DFT results

Formula  Space group  System  Functional  Remark  Result
amorphous In-Ga-Zn oxide (In:Ga:Zn = 3:1:1)  -  Zn atom (bonded to 5 O; to 4 O without the defect; 3.97 Å from the defect) at an O vacancy holding two H (charge +2; as one H on metal and a hydroxyl; the missing O was bonded to 3 In and 1 Ga; nearest metals Ga at 1.7 Å, In at 2.3 Å, In at 2.6 Å, In at 2.9 Å and In at 3.3 Å)  LAK on r2SCAN geometries  such values missed their lab check; a learned potential made the glass  zinc-67 quadrupolar coupling C_Q -11.8 MHz
amorphous ternary oxide containing gallium and zinc in a mole ratio of 2 to 1  -  Ga atom (bonded to 4 O and 1 H; to 5 O without the defect; 1.87 Å from the defect) at an O vacancy holding one H (charge +1; as H on metal; the missing O was bonded to 3 Ga; nearest metals Ga at 1.8 Å, Ga at 2.0 Å, Ga at 2.3 Å, Ga at 3.3 Å and Zn at 3.4 Å)  DFT-r2SCAN  not checked against measurements; a learned potential made the glass; without the cell's charged background, about 0.2 eV higher per unit of positive charge; with the core hole its sign may differ  initial-state Ga 1s core-level binding energy shift relative to the Ga average in the defect-free film 0.63 eV; Ga 1s binding energy shift in the initial-state approximation, relative to the same atom without the defect 0.67 eV
HfO2 (hafnia)  Pca2_1, orthorhombic  Ti interstitial  DFT-HSE06  a lower state may be missing; this method missed its lab check on levels  ZPL for capture of a valence-band hole (initial charge state +2) 3.31 eV; lattice relaxation energy for hole capture by the +2 charge state 1.24 eV; mean phonon energy ħω for hole capture at q = +2 62 meV; classical barrier ΔEb for non-radiative hole capture in the +2 charge state 0.87 eV; PL band maximum ħω_max for radiative capture of a VBM hole in charge state +2 2.08 eV; full width at half maximum of the emission band at 300 K for hole capture at charge +2 0.71 eV
bare (10-10) surface of wurtzite ZnO  -  reaction Zn* + 2 HCl(g) + 2 NMe3(g) → Zn vacancy holding 2 H + ZnCl2(NMe3)2(g) at a top Zn atom (originally bonded to 3 O), simulation cell with a 1.34 nm² cross-section parallel to the surface  rev-vdW-DF2//r2SCAN+rVV10  not checked against measurements  overall reaction energy per removed atom -3.12 eV
SiCl4 + SiH3 → SiCl3 + SiH3Cl (abstraction, gas phase)  -  -  transition-state theory with Eckart tunneling on CCSD(T)//ωB97X-D3(BJ)  this method's rates of abstraction were about tenfold off measurements  log₁₀ of the second-order rate constant (cm³ molecule⁻¹ s⁻¹) in the infinite-pressure limit at 100 °C -23.2; log₁₀ of the second-order rate constant (cm³ molecule⁻¹ s⁻¹) in the infinite-pressure limit at 200 °C -20.9; log₁₀ of the second-order rate constant (cm³ molecule⁻¹ s⁻¹) in the infinite-pressure limit at 300 °C -19.3; log₁₀ of the second-order rate constant (cm³ molecule⁻¹ s⁻¹) in the infinite-pressure limit at 400 °C -18.2
the gas-phase ligand exchange MoF6 + AlH3 → MoHF5 + AlH2F  -  -  transition-state theory with Eckart tunneling on CCSD(T)//ωB97X-D3(BJ)  not checked against measurements; overstated, as the saddle lies below the reactants; its basis overbinds saddles with such heavy atoms, so the barrier is probably too low  log₁₀ of the second-order rate constant (cm³ molecule⁻¹ s⁻¹) in the infinite-pressure limit at 100 °C -12.1; log₁₀ of the second-order rate constant (cm³ molecule⁻¹ s⁻¹) in the infinite-pressure limit at 200 °C -12.1; log₁₀ of the second-order rate constant (cm³ molecule⁻¹ s⁻¹) in the infinite-pressure limit at 300 °C -12.1; log₁₀ of the second-order rate constant (cm³ molecule⁻¹ s⁻¹) in the infinite-pressure limit at 400 °C -12.1
SiOCH model surface of methylated a-SiO2 (2.8 Si-CH3/nm², 1.4 OH/nm²)  -  reaction Ru(tmm)(CO)3 → Ru(tmm)(CO)2* + CO (Ru(tmm)(CO)3 = tricarbonyl(trimethylenemethane)ruthenium) at a full inhibitor layer of butylphosphonic acid (bound by BuPO3H2 + OH* → PC4H10O3* + H2O; 0.7 per nm²), surface cell area 1.45 nm², p = 10 Pa  transition-state theory on optB88-vdW//r2SCAN+rVV10  not checked against measurements; one patch of a glass that a learned potential made; the slab may have a lower form; with estimated vibrations  lg(r_net / s⁻¹) per site, competing pathways excluded, T = 150 °C -13.7; lg(r_net / s⁻¹) per site, competing pathways excluded, T = 250 °C -11.2; lg(r_net / s⁻¹) per site, competing pathways excluded, T = 350 °C -9.4
XeF2 adsorbed on fluorinated β-Ga2O3(010), with 2.9 terminal F and 8.7 bridging F per nm²  -  coverage 0.73 per nm², intact  HSE06-D3//r2SCAN+rVV10  not checked against measurements; the surface is metastable, as it has a lower form  adsorption energy E_ads (negative = exothermic) -1.15 eV
the reaction Ru(dmbd)(CO)2* → Ru(CO)2* + dmbd* on Ru(10-15)  -  dmbd: 2,3-dimethylbutadiene  optB88-vdW//rev-vdW-DF2  this method puts whole depositions too far uphill; a bond is so stretched that an adsorbate may be little more than its pieces  surface reaction energy ΔE, each adsorbate in its own cell -0.15 eV
SiMe3(NMe2) adsorbed on hydroxylated rutile SnO2(110), with 4.7 terminal OH and 4.7 bridging OH per nm²  -  coverage 0.78 per nm², intact  r2SCAN+rVV10  -  E_def(surface) 0.15 eV; distortion energy of the adsorbate, E_dist,ads 0.04 eV; interaction energy of the strained adsorbate and surface in the distortion/interaction analysis -0.98 eV; nonlocal dispersion contribution to the adsorption energy -0.43 eV
free pair of neutral nickel and lanthanum atoms  -  lowest state found, E(AB) − E(A) − E(B)  scalar-relativistic Hartree-Fock  not checked against measurements  interaction potential at an internuclear distance of 1.3 Å 37.09 eV; interaction potential at an internuclear distance of 1.4 Å 24.20 eV; interaction potential at an internuclear distance of 1.5 Å 16.19 eV; interaction potential at an internuclear distance of 1.6 Å 11.30 eV; interaction potential at an internuclear distance of 1.8 Å 6.770 eV; interaction potential at an internuclear distance of 2 Å 4.276 eV
non-crystalline In–Ga–Zn oxide with [In]:[Ga]:[Zn] = 2:3:1  -  O atom (neighbours Ga at 1.85 Å (which has 4 O), Zn at 1.94 Å (4 O), Zn at 2.04 Å (4 O), In at 2.39 Å (4 O); 2.77 Å from the defect) at an O vacancy (charge +1; the missing O was bonded to 2 In, 1 Ga and 1 Zn; nearest metals Zn at 1.6 Å, In at 1.9 Å, In at 2.4 Å, Ga at 2.6 Å and Ga at 3.7 Å)  LAK on r2SCAN geometries  a learned potential made the glass; it may ionize in a larger cell; this form is never the stable one in HSE06  Ns↑ − Ns↓ in the atom's PAW sphere 0.011 electrons; atomic p spin population (PAW sphere) 0.055 electrons
non-crystalline In–Ga–Zn oxide with [In]:[Ga]:[Zn] = 2:1:2  -  In atom (neighbours O at 2.09, 2.12, 2.13, 2.21, 2.23 and 2.46 Å; nearest metal Zn at 2.88 Å; 5.36 Å from the defect) at an O vacancy holding one H (charge 0; as H on metal; the missing O was bonded to 2 In and 1 Ga; nearest metals Ga at 1.6 Å, In at 1.8 Å, In at 3.2 Å, Ga at 3.2 Å and Zn at 3.5 Å)  DFT-r2SCAN  a learned potential made the glass; this form is never the stable one in HSE06  Ns↑ − Ns↓ in the atom's PAW sphere 0.002 electrons; atomic p spin population (PAW sphere) 0.001 electrons; d-projected spin population within the atomic PAW sphere 0.001 electrons
La-doped wurtzite Al0.67Sc0.33N with La on 4.17% of cation sites  -  zero external stress, random alloy modelled by one Al30Sc16La2N48 SQS  r2SCAN+rVV10  -  effective coordination number of aluminum 4.0; mean bond distance of Al to its bonded neighbours 1.913 angstrom; effective coordination number of scandium 4.0; mean bond distance of Sc to its bonded neighbours 2.085 angstrom; effective coordination number of lanthanum 4.1; mean bond distance of La to its bonded neighbours 2.335 angstrom
diamond (carbon)  -  H interstitial, M_tot = 0 μ_B at q = +1, M_tot = 1 μ_B at q = 0  DFT-HSE06  from an extrapolated curve; such barriers missed their lab check, and real ones can be far lower  Eb,n (classical, CC diagram, q = +1 before capture) 0.62 eV
the aqueous cleavage of the Si-O bond of Si(OSiH3)2(OCH3)-OSiH3 (a cluster model of SiO2) by HF2⁻  -  3 further explicit waters, etchant at 1 mol/L, associative path  r2SCAN-D4/SMD//B3LYP-D4  this method missed its lab check  ΔGRC relative to isolated reactants (T = 25 °C) 24.1 kJ/mol; Gibbs free energy of the first transition state (Si-F bond formation) relative to the separated reactants at 25 °C 51.3 kJ/mol; G(adduct intermediate) − G(separated reactants) at 25 °C 22.3 kJ/mol; free-energy change from the separated reactants to the second transition state (Si–O bond scission accompanied by hydrogen transfer) at 25 °C 56.1 kJ/mol; G_rel of the product complex (25 °C, reference: infinitely separated reactants) 8.7 kJ/mol